Task: estimate the MACE-MPA-0 (machine-learned potential) result for a sheet of Cr4O4Br3Cl.
Answer: ΔE_mix vs. isostructural 2D CrOBr and 2D CrOCl 0.408 meV per atom